Al3O6Y in R3, #146
functional: SCAN
calculated direct gap Eg,dir: 5.883 eV

AgCoFePb in F-43m, #216, at 3 GPa
functional: EAM (force field)
cell volume per atom: 16.7 A^3/atom